An O interstitial in Nb₅GaAs₂ [I4/mcm] was studied in r2SCAN, where its O binding energy (one added atom) equals 2.42 eV and its excess volume of the cell with one added O atom over the pristine cell equals 11.4 Å3.
Within r2SCAN+U, interstitial O in Sr3FeGaO6 [Cmcm] is found to have an O binding energy (one added atom) of 0.60 eV, an excess volume of the cell with one added O atom over the pristine cell of 1.2 Å3, a change in the cell's net magnetic moment due to a single oxygen interstitial of 0.00 μ_B and a magnitude of ΔV on incorporation of one O atom of 1.2 Å3.
A native O interstitial in low-temperature tetragonal La₂NiO₄ was studied in r2SCAN, where its O binding energy (one added atom) equals 0.57 eV, its excess volume of the cell with one added O atom over the pristine cell equals -0.6 Å3, its change in the cell's net magnetic moment due to a single oxygen interstitial equals 0.00 μ_B and its magnitude of ΔV on incorporation of one O atom equals 0.6 Å3.
Within r2SCAN, an O interstitial in Zr₂Sn [Pnma] is found to have an O binding energy (one added atom) of 4.70 eV, an excess volume of the cell with one added O atom over the pristine cell of 5.6 Å3 and a change in the cell's net magnetic moment due to a single oxygen interstitial of 0.00 μ_B.
Within r2SCAN+U, a native O interstitial in NiSbAsO₄ [Pmc2₁] is found to have an O binding energy (one added atom) of 1.16 eV, an excess volume of the cell with one added O atom over the pristine cell of 4.1 Å3, a change in the cell's net magnetic moment due to a single oxygen interstitial of 0.00 μ_B and a magnitude of ΔV on incorporation of one O atom of 4.1 Å3.
Within r2SCAN, an O interstitial in NiAs-type titanium arsenide is found to have an O binding energy (one added atom) of 1.48 eV, an excess volume of the cell with one added O atom over the pristine cell of 7.3 Å3 and a change in the cell's net magnetic moment due to a single oxygen interstitial of 0.00 μ_B.
Within r2SCAN, interstitial O in Ba4Nd2Cu5TaO14 [Pmm2] (remark: 4f moments left out) is found to have an O binding energy (one added atom) of 2.20 eV, an excess volume of the cell with one added O atom over the pristine cell of -5.6 Å3, a change in the cell's net magnetic moment due to a single oxygen interstitial of 0.27 μ_B and a magnitude of ΔV on incorporation of one O atom of 5.6 Å3.
Interstitial O in Ta2Si [I4/mcm] was studied in r2SCAN, where its O binding energy (one added atom) equals 2.23 eV, its excess volume of the cell with one added O atom over the pristine cell equals 8.1 Å3 and its change in the cell's net magnetic moment due to a single oxygen interstitial equals 0.00 μ_B.
Within r2SCAN, an O interstitial in TiGeAs [P4/nmm] is found to have an O binding energy (one added atom) of 1.21 eV, an excess volume of the cell with one added O atom over the pristine cell of 14.7 Å3 and a change in the cell's net magnetic moment due to a single oxygen interstitial of 0.00 μ_B.
Within r2SCAN, a native O interstitial in Sr₃SnO₅ [Imma] is found to have an O binding energy (one added atom) of 0.35 eV, an excess volume of the cell with one added O atom over the pristine cell of 9.9 Å3 and a change in the cell's net magnetic moment due to a single oxygen interstitial of 0.00 μ_B.
A native O interstitial in Ba₁₀V₆O₂₅ [P-6] was studied in r2SCAN, where its O binding energy (one added atom) equals 0.80 eV, its excess volume of the cell with one added O atom over the pristine cell equals -15.7 Å3 and its change in the cell's net magnetic moment due to a single oxygen interstitial equals 0.00 μ_B.
An O interstitial in Zr₃Ge [P4₂/n] was studied in r2SCAN, where its O binding energy (one added atom) equals 5.10 eV, its excess volume of the cell with one added O atom over the pristine cell equals 6.3 Å3 and its change in the cell's net magnetic moment due to a single oxygen interstitial equals 0.18 μ_B.
An O interstitial in Ti₅AlSn₃ [P6₃/mcm] was studied in r2SCAN, where its O binding energy (one added atom) equals 2.63 eV, its excess volume of the cell with one added O atom over the pristine cell equals 11.1 Å3 and its change in the cell's net magnetic moment due to a single oxygen interstitial equals 0.28 μ_B.
Within r2SCAN, an O interstitial in TiRuGe [Pnma] is found to have an O binding energy (one added atom) of 2.18 eV, an excess volume of the cell with one added O atom over the pristine cell of 7.5 Å3 and a change in the cell's net magnetic moment due to a single oxygen interstitial of 0.00 μ_B.
Within r2SCAN, an O interstitial in κ-Hf₉Mo₄Ge is found to have an O binding energy (one added atom) of 5.78 eV, an excess volume of the cell with one added O atom over the pristine cell of 0.5 Å3 and a change in the cell's net magnetic moment due to a single oxygen interstitial of 0.00 μ_B.
Within r2SCAN+U, interstitial O in Sr6Mn2Fe2O13 [P4/mmm] is found to have an O binding energy (one added atom) of 0.63 eV, an excess volume of the cell with one added O atom over the pristine cell of -1.3 Å3, a change in the cell's net magnetic moment due to a single oxygen interstitial of 0.00 μ_B and a magnitude of ΔV on incorporation of one O atom of 1.3 Å3.
An O interstitial in Nb₈AlSb₅ [I422] was studied in r2SCAN, where its O binding energy (one added atom) equals 2.34 eV, its excess volume of the cell with one added O atom over the pristine cell equals 10.4 Å3 and its change in the cell's net magnetic moment due to a single oxygen interstitial equals 0.00 μ_B.